r2SCAN, harmonic gives Ni6Si2B (space group P-62m) a lowest optical phonon frequency ω_opt(Γ) in r2SCAN (< 0 if imaginary) of 160 cm-1, a highest optical phonon frequency at the Gamma point calculated with r2SCAN without LO/TO splitting of 581 cm-1, a lowest cell-doubling phonon frequency (r2SCAN, negative if imaginary) of -23 cm-1, a frequency of the leading phonon instability in r²SCAN (negative, 0 if no mode is unstable) of -23 cm-1 and a maximum phonon energy ħω_max (r²SCAN) of 650 cm-1.
r2SCAN+rVV10 predicts that 1T-HfS₂ has a largest principal effective mass of holes of 2.61 mₑ, an energy separation between the highest and second-highest valence bands at the VBM k-point of 0.38 eV, a minimum CB to CB+1 separation ΔE_min around the CBM of 2.72 eV, a smallest separation ΔE_min to the next band for near-edge hole states of 0.09 eV, an abs(Ec↑ − Ec↓) of 0.00 eV and an energy separation between the VBM and the opposite-spin valence band edge of 0.00 eV.
DD-r2SCANH with spin-orbit coupling gives BaHI (space group P4/nmm) a computed electronic band gap of 4.34 eV.
r²SCAN predicts that NSr₂Tl (space group Cmcm) (wavelength: 633, thickness: 10) has a chroma in the L*a*b* color space of 9, a solar-weighted absorptance of a planar surface of 54 %, a luminous transmittance T_lum at a film thickness of 10 nm of 49 % and a width of the photon-energy interval showing hyperbolic behaviour of 1.51 eV.
r2SCAN, of the electrons alone, at long wavelengths predicts that Al₃O₆Sc (space group Cm) has a n of 1.812 and an optical anisotropy Δn of 0.052.
r²SCAN gives HLi₂Si₃Th₃ (space group P6̄2m) a site magnetic moment (max.) of 0.04 μB, a μ0M of 0.07 T and a magnitude of the spin polarization at the Fermi level of 70 %.
r²SCAN predicts that Li2ZrN2 (space group P-3m1) (remark: without LO-TO splitting) has a highest optical phonon frequency at Γ of 639 cm-1.
HSE06 gives AuCl₆Cs₂Sb (space group Fm3̄m) a computed electronic band gap of 0.91 eV.
r²SCAN gives GaN₄TaZn₂ (space group I4̄2m) a mass density of 7.45 g cm⁻³, a formation energy ΔEcp relative to the most competing phases of 22 meV/atom and an atomisation energy per atom of 4.77 eV per atom.
r²SCAN predicts that B2 RuTa has a mass density of 14.86 g cm⁻³, an atomisation energy per atom of 7.42 eV per atom and a total density of states (TDOS) at EF of 0.996 per eV per atom. When RuTa (L1_0, P4/mmm) is measured, the density is 14.83 g/cm³.
r²SCAN gives Li2GeS3 (space group Cmc21) a net magnetization of 0.00 μB/atom.
HSE06 gives K₂Mo₄O₁₃ (space group P6) a computed minimum direct band gap of 3.67 eV.
r²SCAN gives AlLiPd₂ (space group Fm3̄m) a width of the photon-energy interval showing hyperbolic behaviour of 0.00 eV, a chroma in the L*a*b* color space of 8, a CIELAB L* of 82, a CIELAB red–green component of 2, a b* (yellowness/blueness) of 8 and a lowest principal plasma energy of 7.37 eV.
r2SCAN+rVV10 gives BaO₂Sr (space group R3̄m) a computed electronic band gap of 2.96 eV.
r2SCAN+rVV10 predicts that BSe₂Ta₂ (space group R3̄m) has an enthalpy of formation of -0.91 eV per atom.
r²SCAN gives GaHSc (space group Cmcm) an enthalpy of formation of -0.63 eV per atom.
r²SCAN gives HgMo₂PbS₄ (space group P3m1) an atomic volume of 21.9 Å³/atom.
r²SCAN predicts that K₂O₅Ti₂ (space group C2/m) has a highest zone-centre vibrational wavenumber excluding the longitudinal-optical (LO) shift of 907 cm-1, a dominant Raman peak position (120–400 cm⁻¹ window) of 284 cm-1, a Raman scattering efficiency of the strongest peak in the 120–400 cm⁻¹ range of 147.5 10⁻⁹ per cm and steradian, a total Raman efficiency S_tot in the 120–400 cm⁻¹ window without LO lines of 389.2 10⁻⁹ per cm and steradian and a peak area of the strongest Raman mode in the 120–400 cm⁻¹ region normalized to the area of the entire spectrum of 17 %.
r²SCAN gives CeNNi (space group P4₂/mmc) a site magnetic moment (max.) of 0.71 μB, a μ0M of 0.00 T, a magnitude of the spin polarization at the Fermi level of 0.0 % and an energy gain of the FM state over the most stable alternative spin configuration of -9 meV per magnetic atom.
HSE06 predicts that BrCrSe (space group P4₂/mmc) has a computed electronic band gap of 0.85 eV.
r2SCAN+rVV10 predicts that AlLiN₃Sb (space group P2₁) has a net magnetization of 0.00 μB/atom.
r²SCAN predicts that N₃Na (space group I4/mcm) has an enthalpy of formation of -0.11 eV per atom. Experimentally, N3Na (R-3m) has a formation enthalpy of 5.19 kcal/mol (298 K).
r2SCAN, for the best-conducting or the mean polarisation gives Ta₂Te₃ (space group C2/m) a lowest plasmon energy ħω_p (highest-conductivity or averaged polarization) of 19.13 eV.
r²SCAN predicts that Rb2Na5CaH4 (space group P4/mmm) has a r2SCAN resistivity of a square wire of width 8 nm at room temperature of 28.3 μΩ·cm.